Simulation summary

silver tantalate (space group C2/m, monoclinic) by LAK → median photon energy of the optical transitions 7.825 eV
CrFe5Cu2 (space group I4/mmm, tetragonal) by DFT-PBEsol (remark: doubtful) → cell volume per atom 10.8 Å^3/atom
AuHg4 (space group I4/m, tetragonal) by DFT-HSE06 → computed VBM–CBM gap 0.00 eV
Nb3WMo3 (space group Fmm2, orthorhombic), ε_[010] = -1.5%, uniaxial by DFT-PBEsol → computed VBM–CBM gap 0.00 eV
Ti4CoNi3Si4 (space group Pm, monoclinic) by TPSS → computed VBM–CBM gap 0.00 eV
Fe2Pt (space group P-3m1) by PBEsol+DMFT → largest paramagnetic-state d-shell local moment at long times 2.551 μ_B, instantaneous d-shell moment (maximum over sites) 2.764 μ_B
BeZnSn2As4 (space group I-42m, tetragonal) by DFT-PBEsol → formation energy per atom -0.15 eV/atom
SnZnSSe (space group P3m1) by DD-RSH-CAM → computed VBM–CBM gap 1.54 eV
V2CrGaO6 (space group R3) by DFT-PBEsol → unit cell dimension a 4.941 Å, lattice parameter c 13.71 Å, density 5.495 g/cm3, mean nearest-neighbor separation 1.933 Å
C16H10ZnN4O2 (space group P-1, triclinic), ε_[100] = -2.4%, uniaxial by rVV10 (remark: doubtful) → conduction-band effective mass 5.58 m0
Pt10FeNi (space group P2/m) by DFT-r2SCAN (remark: not the ground state) → density 18.98 g/cm3, mean nearest-neighbor separation 2.660 Å, unit cell dimension a 5.423 Å, b lattice parameter 4.704 Å, lattice parameter c 7.213 Å, β angle of the conventional unit cell 100.9 °
GdCuO2 (space group P63/mmc, hexagonal) by DFT-r2SCAN → largest local magnetic moment (spin contribution) 6.741 μ_B
CaCrRh2 (space group P4/mmm, tetragonal) by OFR2 → DOS near EF (about ±0.2 eV) 0.669 states/eV per atom, Fermi-surface average of vF 3.606 10⁵ m/s, degree of spin polarisation around EF 28.49 %, largest local magnetic moment (spin contribution) 2.185 μ_B
HgAl4P4Te (space group R3m) by DFT-HSE06 → computed min. direct gap 1.235 eV
C4H4N6S5 (space group P21/c, monoclinic) by rVV10 → computed min. direct gap 0.934 eV
ordered Sn0.5Ge0.5O2, ultrathin sheet by DFT-PBEsol → ionization potential (IP) 8.47 eV
Cd3Ga3Si2SbO14 (space group P321, trigonal) by DFT-r2SCAN (remark: doubtful: two programs disagree under PBEsol) → directional harmonic mean hole mass ⟨1/mh*⟩⁻¹ 3.381 m0
CoZr4N5 (space group I4/m), spins alternating (101) planes by DFT-HSE06 → DOS near EF (about ±0.4 eV) 0.166 states/eV per atom, largest local magnetic moment (spin contribution) 2.149 μ_B, relative energy (reference: run with ferromagnetic initial moments) -12.66 meV per Co atom
LiOsCl6 (space group R-3m), at 1 GPa by DFT-r2SCAN (remark: doubtful: the cells may be in different spin or electronic states, so their differences needn't come from the stated change) → magnetic moment 0.38 μ_B/atom
Nb4Mo3Ni2 (space group P-3m1, trigonal), ε_[1-100] = -2.25%, uniaxial by DFT (LDA) → DOS near EF (about ±0.2 eV) 1.081 states/eV per atom
LiMnI4 (space group P2/m, monoclinic) by r²SCAN+rVV10 → formation energy per atom -1.10 eV/atom
Sc2Mo2BC2 (space group P1) by DFT-r2SCAN → cell volume per atom 13.4 Å^3/atom
WCu2Zn (space group P4/mmm, tetragonal) by PBEsol+SOC → computed VBM–CBM gap 0.00 eV
BaNaBiTe3 (space group P21/m, monoclinic) by DFT-r2SCAN → formation energy per atom -1.04 eV/atom